Simulation summary

r²SCAN predicts that Cs₂TcBr₄I₂ in I4/mmm has a lattice constant a of 7.945 Å and a lattice constant c of 10.52 Å.
r²SCAN gives Cr substituting for V in Ta2Nb3VC3 in P3m1 (1 in 4) a lattice constant a of 3.094 Å, a lattice constant c of 14.60 Å, a mean distance from the doped site to its 3 nearest neighbours of 2.046 Å and a change in volume per atom of -0.361 %.